First-principles data

Within r²SCAN, rhombohedral Ca2YPaO6 (space group R3, #146) is found to have an electron density of states mass of 35 m_e, an effective density of conduction states at 300 K of 5.2e+21 per cm³, a distance to the next conduction band of 0.53 eV, a hole mass of 2.4 m_e, a hole density of states mass of 5.3 m_e and an effective density of valence states at 300 K of 3e+20 per cm³.
monoclinic Cd2Fe3O8 (space group C2, #5) was studied in r2SCAN+U, where its volume equals 11.6 Å³/atom.